Computed values

[PBEsol] Pd2Ag5 in C2/c, No. 15, (001) face, 11.0 Å thick: electron work function = 4.5 eV